formula	case	theory	remark	¹⁷O NMR quadrupolar coupling parameter C_Q [MHz]
amorphous InGaZnO4 of low density (5.53 g/cm³)	O atom (bonded to 2 In and 1 Ga at 1.82 to 2.20 Å), defect-free, quenched sample 1	HSE06 on r2SCAN geometries	such values missed their lab check; a learned potential made the glass	4.88